Calculated properties

## nickel cobalt silicide (NiCo2Si2) [P3m1, #156]
MACE-MPA-0 (machine-learned potential) results
remark: without LO-TO splitting
highest Γ-point phonon frequency: 427 cm-1

## hafnium nitride (Hf3N4) [I-43d, #220]
PBEsol results
remark: without LO-TO splitting
highest Γ-point phonon frequency: 797 cm-1